Calculations on CaKRbH4 (I4mm, no. 107) with r²SCAN yield a lowest optical phonon frequency at Γ (imaginary shown as negative) of 67.15 cm-1, a mean clamped-ion dielectric constant of 2.761, an orientationally averaged refractive index in the long-wavelength limit of 1.662 and a refractive index difference ne − no of -0.013. Calculations on NiSnP (F-43m) with SOGGA11 yield a lowest optical phonon frequency at Γ (imaginary shown as negative) of 144.0 cm-1. Calculations on Cu3AsS4 (P-43m) (+1.6% biaxial strain in the (001) plane) with HSE06 yield a lowest optical phonon frequency at Γ (imaginary shown as negative) of 65.38 cm-1. With PBEsol, we obtain for Zn2GeO4 (I-42d) a lowest optical phonon frequency at Γ (imaginary shown as negative) of 88.86 cm-1, an orientation-averaged phonon thermal conductivity at 300 K of 8.795 W/mK, a κL (⊥ c, 300 K) of 8.489 W/mK, a phonon thermal conductivity along the c-axis at 300 K of 9.409 W/mK and an average lattice thermal conductivity of the isotopically pure crystal at 300 K of 8.969 W/mK.